Calculated properties

In experiments on Sb2S3 (Pnma), the smallest direct gap is 1.72 eV (single crystal, direct, optical absorption). When Sb2S3 (P21/m, No. 11) is calculated with HSE06, the calculated direct band gap is 1.59 eV.